DFT results

DD-r2SCANH with spin-orbit coupling gives RbSnF3 (space group R3c, rhombohedral) a calculated energy gap of 6.96 eV.
DD-r2SCANH with spin-orbit coupling predicts that GaTeCl (space group Pnnm, orthorhombic) has a calculated energy gap of 3.32 eV.